We ran r2SCAN+rVV10 on the removal of one surface atom as GeO(g) on initially unpassivated, dimerized germanium (100) in the buckled p(2×2) structure, after adsorbing 18.8 oxygen atoms per nm² (1.28 nm² cell) (remark: not checked against measurements; a rebuilt layer, which a real surface needn't reach; an upper bound) and found that its ΔE$_{removal}$ at the most favorable site found, with any ligands drawn from the surface is 3.61 eV.

When the removal of one surface atom as H2O(g) on HCl-dosed SiO$_2$ (101) surface (α-cristobalite, initially 4.9 ≡Si-OH per nm², all single silanols) after adsorption of 2.5 HCl per nm² (1.63 nm² cell) is calculated with RPBE//r2SCAN+rVV10 (remark: not checked against measurements; an upper bound), the ΔE$_{removal}$ at the most favorable site found, with any ligands drawn from the surface is 0.46 eV.

We ran HSE06//r2SCAN+rVV10 on the removal of one surface atom as SiBr2(g) on initially unpassivated, dimerized silicon (100) in the buckled p(2×2) structure, after adsorbing 1.7 bromine atoms per nm² (1.18 nm² cell) (remark: not checked against measurements; an upper bound) and found that its ΔE$_{removal}$ at the most favorable site found, with any ligands drawn from the surface is 5.30 eV.

When the removal of one surface atom as AlH3(g) on H/RuAl(110) with 4.0 H atoms nm⁻² adsorbed on the originally clean surface (1.00 nm² cell) is calculated with rev-vdW-DF2//r2SCAN+rVV10 (remark: not checked against measurements; an upper bound; r2SCAN+rVV10's magnetism here may be an artefact), the ΔE$_{removal}$ at the most favorable site found, with any ligands drawn from the surface is 6.72 eV.

When the removal of one surface atom as AlBr(g) on initially bare Al(111), after adsorbing 10.9 Br per nm² (0.83 nm² cell) is calculated with RPBE//r2SCAN+rVV10 (remark: not checked against measurements; a rebuilt layer, which a real surface needn't reach; an upper bound), the ΔE$_{removal}$ at the most favorable site found, with any ligands drawn from the surface is 1.28 eV.

When the removal of one surface atom as NH3(g) on rearranged configuration of a-Si$_3$N$_4$ with surface NH$_2$ and NH after HCl adsorption at 6.9 molecules/nm² (1.16 nm² cell) is calculated with HSE06//r2SCAN+rVV10 (remark: not checked against measurements; a rebuilt layer, which a real surface needn't reach; an upper bound; one patch of a glass that a learned potential made), the ΔE$_{removal}$ at the most favorable site found, with any ligands drawn from the surface is 1.26 eV.

We ran rev-vdW-DF2//r2SCAN+rVV10 on the removal of one surface atom as AlF3(g) on F-substituted a-Al$_2$O$_3$ (initially bare, 2.7 O nm⁻² replaced, 2 F for each) (1.11 nm² cell) (remark: not checked against measurements; a rebuilt layer, which a real surface needn't reach; an upper bound; one patch of a glass that a learned potential made; the slab may be too thin) and found that its ΔE$_{removal}$ at the most favorable site found, with any ligands drawn from the surface is 4.65 eV.

We ran rev-vdW-DF2//r2SCAN+rVV10 on the removal of one surface atom as H2O(g) on hydroxylated anatase TiO2(001), with 4.7 terminal OH per nm², after adsorbing 6.2 HCl per nm² (1.28 nm² cell) (remark: not checked against measurements; an upper bound) and found that its ΔE$_{removal}$ at the most favorable site found, with any ligands drawn from the surface is 0.63 eV.

We ran rev-vdW-DF2//r2SCAN+rVV10 on the removal of one surface atom as GaCl3(g) on initially bare GaN(10-10), after adsorbing 6.1 HCl per nm² (0.99 nm² cell) (remark: not checked against measurements; an upper bound) and found that its ΔE$_{removal}$ at the most favorable site found, with any ligands drawn from the surface is 5.60 eV.

When the removal of one surface atom as TiCl(g) on Cl/TiN(100) with 11.2 Cl atoms nm⁻² adsorbed on the originally clean surface (0.71 nm² cell) is calculated with r2SCAN+rVV10 (remark: not checked against measurements; a rebuilt layer, which a real surface needn't reach; an upper bound), the ΔE$_{removal}$ at the most favorable site found, with any ligands drawn from the surface is 6.71 eV.

When the removal of one surface atom as H2O(g) on (010)-oriented α-MoO$_3$ with 3.1 HF/nm² adsorbed on a previously adsorbate-free surface (1.29 nm² cell) is calculated with RPBE//r2SCAN+rVV10 (remark: not checked against measurements; an upper bound; the slab may be too thin), the ΔE$_{removal}$ at the most favorable site found, with any ligands drawn from the surface is 0.69 eV.

We ran RPBE//r2SCAN+rVV10 on the removal of one surface atom as PCl3(g) on pristine InP(110) after adsorption of 4.1 HCl/nm² (1.47 nm² cell) (remark: not checked against measurements; an upper bound) and found that its ΔE$_{removal}$ at the most favorable site found, with any ligands drawn from the surface is 3.82 eV.

We ran RPBE//r2SCAN+rVV10 on the removal of one surface atom as GaCl3(g) on Cl-substituted hydroxylated β-Ga$_2$O$_3$(010) (5.8 OH/nm² replaced, out of 5.8 terminal and 5.8 bridging OH/nm²) (1.37 nm² cell) (remark: not checked against measurements; an upper bound) and found that its ΔE$_{removal}$ at the most favorable site found, with any ligands drawn from the surface is 0.90 eV.

When the removal of one surface atom as Ni(g) on Br/NiAl(110) with 4.3 Br atoms nm⁻² adsorbed on the originally clean surface (0.92 nm² cell) is calculated with r2SCAN+rVV10 (remark: not checked against measurements; an upper bound), the ΔE$_{removal}$ at the most favorable site found, with any ligands drawn from the surface is 5.56 eV.

We ran RPBE//r2SCAN+rVV10 on the removal of one surface atom as InF3(g) on initially bare amorphous InGaZnO4, after replacing 7.7 O per nm² by 2 F each (1.16 nm² cell) (remark: not checked against measurements; a rebuilt layer, which a real surface needn't reach; an upper bound; one patch of a glass that a learned potential made) and found that its ΔE$_{removal}$ at the most favorable site found, with any ligands drawn from the surface is 3.23 eV.

We ran r2SCAN+rVV10 on the removal of one surface atom as C(g) on initially clean diamond(100)-(2×1) with symmetric dimers after adsorption of 7.9 O atoms per nm² (1.01 nm² cell) (remark: not checked against measurements; a rebuilt layer, which a real surface needn't reach; an upper bound; its electronic state is in doubt; r2SCAN+rVV10's magnetism here may be an artefact) and found that its ΔE$_{removal}$ at the most favorable site found, with any ligands drawn from the surface is 10.85 eV.

When the removal of one surface atom as SiBr4(g) on initially bare Si0.5Ge0.5(100), with buckled dimers (p(2×2)), after adsorbing 13.1 Br per nm² (1.23 nm² cell) is calculated with rev-vdW-DF2//r2SCAN+rVV10 (remark: not checked against measurements; a rebuilt layer, which a real surface needn't reach; an upper bound; one random arrangement of the alloy), the ΔE$_{removal}$ at the most favorable site found, with any ligands drawn from the surface is 0.70 eV.

We ran HSE06//r2SCAN+rVV10 on the removal of one surface atom as AlCl3(g) on AlN(0001) with 75% of the surface Al atoms terminated by NH$_2$ and 25% by NH$_3$, after replacement of 3.0 NH$_2$/nm² with Cl (1.00 nm² cell) (remark: not checked against measurements; an upper bound; the polar slab has an unscreened field) and found that its ΔE$_{removal}$ at the most favorable site found, with any ligands drawn from the surface is 6.66 eV.

When the removal of one surface atom as ZnCl2(g) on initially bare wurtzite ZnO(10-10), after adsorbing 3.0 HCl per nm² (1.34 nm² cell) is calculated with r2SCAN+rVV10 (remark: not checked against measurements; an upper bound), the ΔE$_{removal}$ at the most favorable site found, with any ligands drawn from the surface is 3.68 eV.

When the removal of one surface atom as Ru(g) on S-covered Ru(0001) at a coverage of 4.0 S atoms/nm², starting from the clean surface (0.76 nm² cell) is calculated with RPBE//r2SCAN+rVV10 (remark: not checked against measurements; an upper bound), the ΔE$_{removal}$ at the most favorable site found, with any ligands drawn from the surface is 7.81 eV.

We ran rev-vdW-DF2//r2SCAN+rVV10 on the removal of one surface atom as H2O(g) on HCl-covered rutile SnO$_2$(110) (1.6 HCl/nm², initially bare) (1.29 nm² cell) (remark: not checked against measurements; an upper bound; sensitive to the slab's thickness) and found that its ΔE$_{removal}$ at the most favorable site found, with any ligands drawn from the surface is 4.43 eV.

We ran RPBE//r2SCAN+rVV10 on the removal of one surface atom as PtBr4(g) on Br-covered Pt(111) at a coverage of 5.0 Br atoms/nm², starting from the clean surface (0.80 nm² cell) (remark: not checked against measurements; an upper bound; r2SCAN+rVV10's magnetism here may be an artefact) and found that its ΔE$_{removal}$ at the most favorable site found, with any ligands drawn from the surface is 3.96 eV.

We ran rev-vdW-DF2//r2SCAN+rVV10 on the removal of one surface atom as MoO3(g) on monolayer MoS2, after replacing 11.5 S per nm² by 2 O each (1.40 nm² cell) (remark: not checked against measurements; a rebuilt layer, which a real surface needn't reach; an upper bound) and found that its ΔE$_{removal}$ at the most favorable site found, with any ligands drawn from the surface is 5.53 eV.

When the removal of one surface atom as Cu(g) on N-covered Cu(100) at a coverage of 11.8 N atoms/nm², starting from the clean surface (1.01 nm² cell) is calculated with r2SCAN+rVV10 (remark: not checked against measurements; an upper bound; the slab may be too thin), the ΔE$_{removal}$ at the most favorable site found, with any ligands drawn from the surface is 4.47 eV.

We ran RPBE//r2SCAN+rVV10 on the removal of one surface atom as Mo(g) on initially bare Mo(100), after adsorbing 5.1 F per nm² (0.79 nm² cell) (remark: not checked against measurements; an upper bound; r2SCAN+rVV10's magnetism here may be an artefact) and found that its ΔE$_{removal}$ at the most favorable site found, with any ligands drawn from the surface is 5.62 eV.

When the removal of one surface atom as Ag(g) on I-covered Ag(111) at a coverage of 6.9 I atoms/nm², starting from the clean surface (0.86 nm² cell) is calculated with RPBE//r2SCAN+rVV10 (remark: not checked against measurements; a rebuilt layer, which a real surface needn't reach; an upper bound), the ΔE$_{removal}$ at the most favorable site found, with any ligands drawn from the surface is 2.52 eV.

We ran HSE06//r2SCAN+rVV10 on the removal of one surface atom as H2O(g) on La$_2$O$_3$ (0001) facet (hexagonal phase, hydroxylated with OH, rearranged) after an areal HF uptake of 0.8 nm⁻² (1.20 nm² cell) (remark: not checked against measurements; a rebuilt layer, which a real surface needn't reach; an upper bound) and found that its ΔE$_{removal}$ at the most favorable site found, with any ligands drawn from the surface is 1.23 eV.

When the removal of one surface atom as H2O(g) on monoclinic HfO$_2$($\bar{1}$11) bearing 2.3 terminal and 2.3 bridging OH groups per nm², after uptake of 4.6 HF per nm² (1.31 nm² cell) is calculated with RPBE//r2SCAN+rVV10 (remark: not checked against measurements; a rebuilt layer, which a real surface needn't reach; an upper bound), the ΔE$_{removal}$ at the most favorable site found, with any ligands drawn from the surface is 0.64 eV.

We ran r2SCAN+rVV10 on the removal of one surface atom as InCl3(g) on initially bare bixbyite In2O3(111), after adsorbing 3.4 HCl per nm² (1.78 nm² cell) (remark: not checked against measurements; an upper bound) and found that its ΔE$_{removal}$ at the most favorable site found, with any ligands drawn from the surface is 4.12 eV.

We ran RPBE//r2SCAN+rVV10 on the removal of one surface atom as IrBr3(g) on Br-covered Ir(111) at a coverage of 11.8 Br atoms/nm², starting from the clean surface (0.76 nm² cell) (remark: not checked against measurements; a rebuilt layer, which a real surface needn't reach; an upper bound) and found that its ΔE$_{removal}$ at the most favorable site found, with any ligands drawn from the surface is 1.40 eV.